monoclinic (P21/c) ZrO₂ with La on 6.25% and Ce on 3.12% of cation sites and compensating vacancies on 1.56% of O sites, zero external stress, random alloy modelled by one Zr₂₉La₂CeO₆₃ SQS by DFT-PBEsol (remark: not checked against measurements) -> mean optical dielectric constant 5.37
Ti-doped polar orthorhombic HfO₂ (Pca2₁) with Ti on 12.5% of cation sites, zero external stress, random alloy modelled by one Hf₂₈Ti₄O₆₄ SQS by DFT (r2SCAN) (remark: not checked against measurements) -> mean optical dielectric constant 4.97
monoclinic (P21/c) ZrO2 with Zn on 3.12% of the cation sites and compensating vacancies on 1.56% of the O sites, stress-free, one quasi-random Zr31ZnO63 cell by DFT (LDA) (remark: not checked against measurements) -> mean optical dielectric constant 5.25
tetragonal (P42/nmc) phase of HfO₂ doped with Sr on 3.12% of cation sites, with 1.56% of the O sites vacant for charge compensation, polar-phase (001) in-plane lattice, ε_∥ = -2%, this phase in its lowest-energy epitaxial orientation, single quasirandom Hf₃₁SrO₆₃ supercell by DFT (LDA) (remark: not checked against measurements; the tetragonal cell is distorted, and is tetragonal only on average) -> mean optical dielectric constant 5.13
monoclinic (P21/c) ZrO₂ with Y on 6.25% and Ce on 3.12% of cation sites and compensating vacancies on 1.56% of O sites, zero external stress, random alloy modelled by one Zr₂₉Y₂CeO₆₃ SQS by r2SCAN+rVV10 (remark: not checked against measurements) -> mean optical dielectric constant 4.88
monoclinic (P21/c) ZrO₂ with Al on 3.12% and Ga on 3.12% of cation sites and compensating vacancies on 1.56% of O sites, zero external stress, random alloy modelled by one Zr₃₀AlGaO₆₃ SQS by hybrid DFT (HSE06) (remark: not checked against measurements) -> mean optical dielectric constant 4.43
vacancy-compensated Zn-doped Pca2₁ Hf₀.₅Zr₀.₅O₂, Zn on 9.38% of cation sites and vacancies on 4.69% of O sites, zero external stress, random alloy modelled by one Zr₁₅Hf₁₄Zn₃O₆₁ SQS by DFT (LDA) (remark: not checked against measurements) -> mean optical dielectric constant 5.22
tetragonal (P42/nmc) HfO₂ co-doped with La on 6.25% and Gd on 6.25% of the cation sites, with compensating vacancies on 3.12% of the O sites, zero external stress, random alloy modelled by one Hf₂₈La₂Gd₂O₆₂ SQS by DFT-PBEsol (remark: not checked against measurements; the tetragonal cell is distorted, and is tetragonal only on average) -> mean optical dielectric constant 5.08